a learned potential, on slabs that it relaxed and DFT didn't predicts that chromium boride (Cr3B4) (Immm) has a mean surface energy of the equilibrium shape, from slabs that a learned potential relaxed and DFT didn't of 2.85 J/m², a share of the equilibrium shape on its main form of face, from slabs that a learned potential relaxed and DFT didn't of 64 %, a flatness of the equilibrium shape, from slabs that a learned potential relaxed and DFT didn't of 1.038, an elongation of the equilibrium shape, from slabs that a learned potential relaxed and DFT didn't of 1.11 and a sphericity of the equilibrium shape, from slabs that a learned potential relaxed and DFT didn't of 0.90.
a learned potential, on slabs that it relaxed and DFT didn't gives lanthanum cobalt phosphide (LaCo5P3) (Cmcm) (face: (0 0 1)) a mean surface energy of the equilibrium shape, from slabs that a learned potential relaxed and DFT didn't of 2.17 J/m², a share of the equilibrium shape on its main form of face, from slabs that a learned potential relaxed and DFT didn't of 18 %, a flatness of the equilibrium shape, from slabs that a learned potential relaxed and DFT didn't of 1.002, an elongation of the equilibrium shape, from slabs that a learned potential relaxed and DFT didn't of 1.03, a sphericity of the equilibrium shape, from slabs that a learned potential relaxed and DFT didn't of 0.97 and a share of the equilibrium shape on {001}, from slabs that a learned potential relaxed and DFT didn't of 5 %.
a learned potential, on slabs that it relaxed and DFT didn't predicts that B2Ca2O5 (P212121) has a mean surface energy of the equilibrium shape, from slabs that a learned potential relaxed and DFT didn't of 1.05 J/m², a share of the equilibrium shape on its main form of face, from slabs that a learned potential relaxed and DFT didn't of 17 %, a flatness of the equilibrium shape, from slabs that a learned potential relaxed and DFT didn't of 1.69, an elongation of the equilibrium shape, from slabs that a learned potential relaxed and DFT didn't of 1.269 and a sphericity of the equilibrium shape, from slabs that a learned potential relaxed and DFT didn't of 0.88.
a learned potential, on slabs that it relaxed and DFT didn't gives nickel oxide (Ni3O4) (Cmmm) a mean surface energy of the equilibrium shape, from slabs that a learned potential relaxed and DFT didn't of 1.41 J/m², a share of the equilibrium shape on its main form of face, from slabs that a learned potential relaxed and DFT didn't of 39 %, a flatness of the equilibrium shape, from slabs that a learned potential relaxed and DFT didn't of 1.001, an elongation of the equilibrium shape, from slabs that a learned potential relaxed and DFT didn't of 1.08 and a sphericity of the equilibrium shape, from slabs that a learned potential relaxed and DFT didn't of 0.91.
a learned potential, on slabs that it relaxed and DFT didn't gives zinc vanadium oxide (Zn4V2O9) (P21) a mean surface energy of the equilibrium shape, from slabs that a learned potential relaxed and DFT didn't of 0.90 J/m², a share of the equilibrium shape on its main form of face, from slabs that a learned potential relaxed and DFT didn't of 39 %, a flatness of the equilibrium shape, from slabs that a learned potential relaxed and DFT didn't of 1.05, an elongation of the equilibrium shape, from slabs that a learned potential relaxed and DFT didn't of 1.02 and a sphericity of the equilibrium shape, from slabs that a learned potential relaxed and DFT didn't of 0.928.
a learned potential, on slabs that it relaxed and DFT didn't predicts that Cu2MgS4Si (I-42m) (face: (0 0 1)) has a mean surface energy of the equilibrium shape, from slabs that a learned potential relaxed and DFT didn't of 0.70 J/m², a share of the equilibrium shape on its main form of face, from slabs that a learned potential relaxed and DFT didn't of 32 %, a flatness of the equilibrium shape, from slabs that a learned potential relaxed and DFT didn't of 1.5, an elongation of the equilibrium shape, from slabs that a learned potential relaxed and DFT didn't of 1, a sphericity of the equilibrium shape, from slabs that a learned potential relaxed and DFT didn't of 0.92 and a share of the equilibrium shape on {001}, from slabs that a learned potential relaxed and DFT didn't of 31.7 %.
a learned potential, on slabs that it relaxed and DFT didn't predicts that niobium arsenide (Nb3As) (P42/n) has a mean surface energy of the equilibrium shape, from slabs that a learned potential relaxed and DFT didn't of 2.34 J/m², a share of the equilibrium shape on its main form of face, from slabs that a learned potential relaxed and DFT didn't of 35 %, a flatness of the equilibrium shape, from slabs that a learned potential relaxed and DFT didn't of 1, an elongation of the equilibrium shape, from slabs that a learned potential relaxed and DFT didn't of 1.12 and a sphericity of the equilibrium shape, from slabs that a learned potential relaxed and DFT didn't of 0.96.
a learned potential, on slabs that it relaxed and DFT didn't predicts that GeO6Si2 (C2/c) has a mean surface energy of the equilibrium shape, from slabs that a learned potential relaxed and DFT didn't of 0.92 J/m², a share of the equilibrium shape on its main form of face, from slabs that a learned potential relaxed and DFT didn't of 62 %, a flatness of the equilibrium shape, from slabs that a learned potential relaxed and DFT didn't of 1.5, an elongation of the equilibrium shape, from slabs that a learned potential relaxed and DFT didn't of 1.23 and a sphericity of the equilibrium shape, from slabs that a learned potential relaxed and DFT didn't of 0.81.
a learned potential, on slabs that it relaxed and DFT didn't gives the Ca-La-Pt compound CaLaPt2 (Amm2) a mean surface energy of the equilibrium shape, from slabs that a learned potential relaxed and DFT didn't of 1.067 J/m², a share of the equilibrium shape on its main form of face, from slabs that a learned potential relaxed and DFT didn't of 56 %, a flatness of the equilibrium shape, from slabs that a learned potential relaxed and DFT didn't of 1.06, an elongation of the equilibrium shape, from slabs that a learned potential relaxed and DFT didn't of 1.06 and a sphericity of the equilibrium shape, from slabs that a learned potential relaxed and DFT didn't of 0.90.
a learned potential, on slabs that it relaxed and DFT didn't predicts that GeO2 (Ibam) (face: (1 1 0)) has a mean surface energy of the equilibrium shape, from slabs that a learned potential relaxed and DFT didn't of 1.447 J/m², a share of the equilibrium shape on its main form of face, from slabs that a learned potential relaxed and DFT didn't of 34 %, a flatness of the equilibrium shape, from slabs that a learned potential relaxed and DFT didn't of 1.25, an elongation of the equilibrium shape, from slabs that a learned potential relaxed and DFT didn't of 1.04, a sphericity of the equilibrium shape, from slabs that a learned potential relaxed and DFT didn't of 0.94 and a share of the equilibrium shape on {110}, from slabs that a learned potential relaxed and DFT didn't of 2 %.
a learned potential, on slabs that it relaxed and DFT didn't gives Ga2GeTe (I-42d) a mean surface energy of the equilibrium shape, from slabs that a learned potential relaxed and DFT didn't of 0.78 J/m², a share of the equilibrium shape on its main form of face, from slabs that a learned potential relaxed and DFT didn't of 39 %, a flatness of the equilibrium shape, from slabs that a learned potential relaxed and DFT didn't of 1, an elongation of the equilibrium shape, from slabs that a learned potential relaxed and DFT didn't of 1.06 and a sphericity of the equilibrium shape, from slabs that a learned potential relaxed and DFT didn't of 0.96.
a learned potential, on slabs that it relaxed and DFT didn't gives scandium indium oxide (Sc3InO6) (R-3) a mean surface energy of the equilibrium shape, from slabs that a learned potential relaxed and DFT didn't of 1.55 J/m², a share of the equilibrium shape on its main form of face, from slabs that a learned potential relaxed and DFT didn't of 35 %, a flatness of the equilibrium shape, from slabs that a learned potential relaxed and DFT didn't of 1.06, an elongation of the equilibrium shape, from slabs that a learned potential relaxed and DFT didn't of 1 and a sphericity of the equilibrium shape, from slabs that a learned potential relaxed and DFT didn't of 0.925.
a learned potential, on slabs that it relaxed and DFT didn't gives ordered Sc1.5In0.5N (P63/mmc) (face: (0 0 1)) a mean surface energy of the equilibrium shape, from slabs that a learned potential relaxed and DFT didn't of 1.75 J/m², a share of the equilibrium shape on its main form of face, from slabs that a learned potential relaxed and DFT didn't of 42 %, a flatness of the equilibrium shape, from slabs that a learned potential relaxed and DFT didn't of 1, an elongation of the equilibrium shape, from slabs that a learned potential relaxed and DFT didn't of 1.26, a sphericity of the equilibrium shape, from slabs that a learned potential relaxed and DFT didn't of 0.92 and a share of the equilibrium shape on {001}, from slabs that a learned potential relaxed and DFT didn't of 16 %.
a learned potential, on slabs that it relaxed and DFT didn't predicts that C40 NbSi2 has a mean surface energy of the equilibrium shape, from slabs that a learned potential relaxed and DFT didn't of 2.38 J/m², a share of the equilibrium shape on its main form of face, from slabs that a learned potential relaxed and DFT didn't of 48 %, a flatness of the equilibrium shape, from slabs that a learned potential relaxed and DFT didn't of 1, an elongation of the equilibrium shape, from slabs that a learned potential relaxed and DFT didn't of 1.09 and a sphericity of the equilibrium shape, from slabs that a learned potential relaxed and DFT didn't of 0.96.
a learned potential, on slabs that it relaxed and DFT didn't gives strontium tantalum oxide (Sr4Ta3O10) (I4/mmm) a mean surface energy of the equilibrium shape, from slabs that a learned potential relaxed and DFT didn't of 1.044 J/m², a share of the equilibrium shape on its main form of face, from slabs that a learned potential relaxed and DFT didn't of 47 %, a flatness of the equilibrium shape, from slabs that a learned potential relaxed and DFT didn't of 1.21, an elongation of the equilibrium shape, from slabs that a learned potential relaxed and DFT didn't of 1 and a sphericity of the equilibrium shape, from slabs that a learned potential relaxed and DFT didn't of 0.91.
a learned potential, on slabs that it relaxed and DFT didn't gives the Hf-Cu-Ga compound Hf3CuGa3 (C2/m) a mean surface energy of the equilibrium shape, from slabs that a learned potential relaxed and DFT didn't of 2.05 J/m², a share of the equilibrium shape on its main form of face, from slabs that a learned potential relaxed and DFT didn't of 18.2 %, a flatness of the equilibrium shape, from slabs that a learned potential relaxed and DFT didn't of 1.02, an elongation of the equilibrium shape, from slabs that a learned potential relaxed and DFT didn't of 1.05 and a sphericity of the equilibrium shape, from slabs that a learned potential relaxed and DFT didn't of 0.96.
a learned potential, on slabs that it relaxed and DFT didn't gives lanthanum tin oxide (La2Sn2O7) (C2/m) a mean surface energy of the equilibrium shape, from slabs that a learned potential relaxed and DFT didn't of 1.11 J/m², a share of the equilibrium shape on its main form of face, from slabs that a learned potential relaxed and DFT didn't of 23 %, a flatness of the equilibrium shape, from slabs that a learned potential relaxed and DFT didn't of 1.08, an elongation of the equilibrium shape, from slabs that a learned potential relaxed and DFT didn't of 1.04 and a sphericity of the equilibrium shape, from slabs that a learned potential relaxed and DFT didn't of 0.95.
a learned potential, on slabs that it relaxed and DFT didn't predicts that HfTiCu (P4/nmm) has a mean surface energy of the equilibrium shape, from slabs that a learned potential relaxed and DFT didn't of 2.20 J/m², a share of the equilibrium shape on its main form of face, from slabs that a learned potential relaxed and DFT didn't of 32 %, a flatness of the equilibrium shape, from slabs that a learned potential relaxed and DFT didn't of 1.1, an elongation of the equilibrium shape, from slabs that a learned potential relaxed and DFT didn't of 1 and a sphericity of the equilibrium shape, from slabs that a learned potential relaxed and DFT didn't of 0.97.
a learned potential, on slabs that it relaxed and DFT didn't predicts that thallium copper selenide (Tl5Cu14Se10) (C2/m) has a mean surface energy of the equilibrium shape, from slabs that a learned potential relaxed and DFT didn't of 0.45 J/m², a share of the equilibrium shape on its main form of face, from slabs that a learned potential relaxed and DFT didn't of 23 %, a flatness of the equilibrium shape, from slabs that a learned potential relaxed and DFT didn't of 1.626, an elongation of the equilibrium shape, from slabs that a learned potential relaxed and DFT didn't of 1.02 and a sphericity of the equilibrium shape, from slabs that a learned potential relaxed and DFT didn't of 0.90.
a learned potential, on slabs that it relaxed and DFT didn't predicts that yttrium aluminum telluride (Y5Al2Te2) (Cmce) has a mean surface energy of the equilibrium shape, from slabs that a learned potential relaxed and DFT didn't of 0.97 J/m², a share of the equilibrium shape on its main form of face, from slabs that a learned potential relaxed and DFT didn't of 40 %, a flatness of the equilibrium shape, from slabs that a learned potential relaxed and DFT didn't of 1.7, an elongation of the equilibrium shape, from slabs that a learned potential relaxed and DFT didn't of 1 and a sphericity of the equilibrium shape, from slabs that a learned potential relaxed and DFT didn't of 0.89.
a learned potential, on slabs that it relaxed and DFT didn't predicts that PtSe (P42/m) (face: (0 0 1)) has a mean surface energy of the equilibrium shape, from slabs that a learned potential relaxed and DFT didn't of 1.31 J/m², a share of the equilibrium shape on its main form of face, from slabs that a learned potential relaxed and DFT didn't of 22 %, a flatness of the equilibrium shape, from slabs that a learned potential relaxed and DFT didn't of 1, an elongation of the equilibrium shape, from slabs that a learned potential relaxed and DFT didn't of 1.01, a sphericity of the equilibrium shape, from slabs that a learned potential relaxed and DFT didn't of 0.97 and a share of the equilibrium shape on {001}, from slabs that a learned potential relaxed and DFT didn't of 2 %.
a learned potential, on slabs that it relaxed and DFT didn't predicts that the Ti-Cu compound Ti3Cu4 (I4/mmm) (face: (1 0 7)) has a mean surface energy of the equilibrium shape, from slabs that a learned potential relaxed and DFT didn't of 2.339 J/m², a share of the equilibrium shape on its main form of face, from slabs that a learned potential relaxed and DFT didn't of 22 %, a flatness of the equilibrium shape, from slabs that a learned potential relaxed and DFT didn't of 1, an elongation of the equilibrium shape, from slabs that a learned potential relaxed and DFT didn't of 1, a sphericity of the equilibrium shape, from slabs that a learned potential relaxed and DFT didn't of 0.97 and a share of the equilibrium shape on {107}, from slabs that a learned potential relaxed and DFT didn't of 20 %.
a learned potential, on slabs that it relaxed and DFT didn't predicts that barium cobalt oxide (Ba2CoO4) (Pnma) has a mean surface energy of the equilibrium shape, from slabs that a learned potential relaxed and DFT didn't of 0.81 J/m², a share of the equilibrium shape on its main form of face, from slabs that a learned potential relaxed and DFT didn't of 25 %, a flatness of the equilibrium shape, from slabs that a learned potential relaxed and DFT didn't of 1.09, an elongation of the equilibrium shape, from slabs that a learned potential relaxed and DFT didn't of 1.02 and a sphericity of the equilibrium shape, from slabs that a learned potential relaxed and DFT didn't of 0.941.
a learned potential, on slabs that it relaxed and DFT didn't predicts that the Gd-Mg-Ru compound Gd3MgRu2 (P4/mmm) has a mean surface energy of the equilibrium shape, from slabs that a learned potential relaxed and DFT didn't of 1.22 J/m², a share of the equilibrium shape on its main form of face, from slabs that a learned potential relaxed and DFT didn't of 34 %, a flatness of the equilibrium shape, from slabs that a learned potential relaxed and DFT didn't of 1.64, an elongation of the equilibrium shape, from slabs that a learned potential relaxed and DFT didn't of 1 and a sphericity of the equilibrium shape, from slabs that a learned potential relaxed and DFT didn't of 0.91.
a learned potential, on slabs that it relaxed and DFT didn't gives Ba3Ir2O7 (I4/mmm) a mean surface energy of the equilibrium shape, from slabs that a learned potential relaxed and DFT didn't of 0.83 J/m², a share of the equilibrium shape on its main form of face, from slabs that a learned potential relaxed and DFT didn't of 50 %, a flatness of the equilibrium shape, from slabs that a learned potential relaxed and DFT didn't of 1.862, an elongation of the equilibrium shape, from slabs that a learned potential relaxed and DFT didn't of 1 and a sphericity of the equilibrium shape, from slabs that a learned potential relaxed and DFT didn't of 0.83.
a learned potential, on slabs that it relaxed and DFT didn't predicts that neodymium manganese oxide (NdMnO4) (I41/amd) has a mean surface energy of the equilibrium shape, from slabs that a learned potential relaxed and DFT didn't of 0.77 J/m², a share of the equilibrium shape on its main form of face, from slabs that a learned potential relaxed and DFT didn't of 68 %, a flatness of the equilibrium shape, from slabs that a learned potential relaxed and DFT didn't of 1, an elongation of the equilibrium shape, from slabs that a learned potential relaxed and DFT didn't of 1.92 and a sphericity of the equilibrium shape, from slabs that a learned potential relaxed and DFT didn't of 0.83.
a learned potential, on slabs that it relaxed and DFT didn't gives BMnO3 (C2/c) a mean surface energy of the equilibrium shape, from slabs that a learned potential relaxed and DFT didn't of 0.84 J/m², a share of the equilibrium shape on its main form of face, from slabs that a learned potential relaxed and DFT didn't of 47 %, a flatness of the equilibrium shape, from slabs that a learned potential relaxed and DFT didn't of 1.68, an elongation of the equilibrium shape, from slabs that a learned potential relaxed and DFT didn't of 1.09 and a sphericity of the equilibrium shape, from slabs that a learned potential relaxed and DFT didn't of 0.82.
a learned potential, on slabs that it relaxed and DFT didn't predicts that Dy5Se7 (C2/m) has a mean surface energy of the equilibrium shape, from slabs that a learned potential relaxed and DFT didn't of 0.73 J/m², a share of the equilibrium shape on its main form of face, from slabs that a learned potential relaxed and DFT didn't of 41 %, a flatness of the equilibrium shape, from slabs that a learned potential relaxed and DFT didn't of 1.151, an elongation of the equilibrium shape, from slabs that a learned potential relaxed and DFT didn't of 1.05 and a sphericity of the equilibrium shape, from slabs that a learned potential relaxed and DFT didn't of 0.89.
a learned potential, on slabs that it relaxed and DFT didn't gives barium tungsten oxide (Ba2WO5) (Pnma) a mean surface energy of the equilibrium shape, from slabs that a learned potential relaxed and DFT didn't of 0.73 J/m², a share of the equilibrium shape on its main form of face, from slabs that a learned potential relaxed and DFT didn't of 40 %, a flatness of the equilibrium shape, from slabs that a learned potential relaxed and DFT didn't of 1.05, an elongation of the equilibrium shape, from slabs that a learned potential relaxed and DFT didn't of 1.49 and a sphericity of the equilibrium shape, from slabs that a learned potential relaxed and DFT didn't of 0.897.
a learned potential, on slabs that it relaxed and DFT didn't predicts that O32SiTi15 (P1) has a mean surface energy of the equilibrium shape, from slabs that a learned potential relaxed and DFT didn't of 1.30 J/m², a share of the equilibrium shape on its main form of face, from slabs that a learned potential relaxed and DFT didn't of 16 %, a flatness of the equilibrium shape, from slabs that a learned potential relaxed and DFT didn't of 1.15, an elongation of the equilibrium shape, from slabs that a learned potential relaxed and DFT didn't of 1.12 and a sphericity of the equilibrium shape, from slabs that a learned potential relaxed and DFT didn't of 0.928.
a learned potential, on slabs that it relaxed and DFT didn't predicts that neodymium thallium telluride (Nd5Tl2Te2) (Cmce) has a mean surface energy of the equilibrium shape, from slabs that a learned potential relaxed and DFT didn't of 0.95 J/m², a share of the equilibrium shape on its main form of face, from slabs that a learned potential relaxed and DFT didn't of 32 %, a flatness of the equilibrium shape, from slabs that a learned potential relaxed and DFT didn't of 1.43, an elongation of the equilibrium shape, from slabs that a learned potential relaxed and DFT didn't of 1.02 and a sphericity of the equilibrium shape, from slabs that a learned potential relaxed and DFT didn't of 0.93.
a learned potential, on slabs that it relaxed and DFT didn't predicts that Ca2HfO4 (Pbam) has a mean surface energy of the equilibrium shape, from slabs that a learned potential relaxed and DFT didn't of 1.35 J/m², a share of the equilibrium shape on its main form of face, from slabs that a learned potential relaxed and DFT didn't of 32 %, a flatness of the equilibrium shape, from slabs that a learned potential relaxed and DFT didn't of 1.003, an elongation of the equilibrium shape, from slabs that a learned potential relaxed and DFT didn't of 1.26 and a sphericity of the equilibrium shape, from slabs that a learned potential relaxed and DFT didn't of 0.92.